DFT results

Within LAK + Landauer transport, Ta impurity at the bcc W Σ5 (310)[001] symmetric tilt GB (substituting for W, 3.15 solute atoms per nm²) (remark: the same calculation in r2SCAN missed its lab check on pure metals' clean boundaries; may not be converged) is found to have an excess specific resistance relative to the clean boundary of 0.17 fΩ m², a resistance-area product of 1.46 fΩ m², an average reflection probability R of 52.8 % and a conductance per area from the Landauer formula of 0.3618 ×10¹⁵ S/m².

Within PBEsol + Landauer transport, F at the symmetric Σ9 (114)[1$\bar{1}$0] tilt GB in Cu (fcc) (substituting for Cu, 0.92 solute atoms per nm²) (remark: the same calculation in r2SCAN missed its lab check on pure metals' clean boundaries; a lower structure may exist; may not be converged) is found to have an excess specific resistance relative to the clean boundary of 0.055 fΩ m², a resistance-area product of 0.173 fΩ m², an average reflection probability R of 16.4 % and a conductance per area from the Landauer formula of 0.9492 ×10¹⁵ S/m².